Computed values

Within r2SCAN+rVV10, a lone Ru adatom on the Pd-alloyed Cu(100) surface, with Pd in 25% of top-layer sites (remark: the added element's arrangement is assumed) is found to have an energy change on exchange with a surface atom of -0.452 eV.
Within r2SCAN+rVV10, a lone Cu adatom on the Mg-alloyed Ta(110) surface, with Mg in 25% of top-layer sites (remark: the added element's arrangement is assumed) is found to have an energy change on exchange with a surface atom of -0.577 eV.